DFT results

When atomic F adsorbed on α-quartz SiO2(0001) with 9.7 geminal silanols per nm² (coverage 0.70 per nm²) is calculated with r²SCAN+rVV10 (remark: this method missed its lab check; a bond of the surface opens), the E_ad (negative values indicate attraction to the surface) is -1.04 eV and the E_ads (vs. ½ F2) is -0.18 eV. We ran HSE06-D3//r²SCAN+rVV10 on benzene adsorbed on bare Ge(100), with buckled dimers (p(2×2)) (molecular adsorption, coverage 0.78 nm⁻²) (remark: the same calculation in r2SCAN+rVV10 missed its lab check) and found that its E_ad (negative values indicate attraction to the surface) is -0.84 eV.